[HSE06@PBE] InGaAlN3 in P3m1, +2.4% uniaxial strain along [11-20]: calculated lowest direct band-gap energy E_dir = 1.812 eV
[HSE06@PBE] low kalsilite (KAlSiO4), +1% biaxial strain in the (0001) plane: calculated lowest direct band-gap energy E_dir = 6.321 eV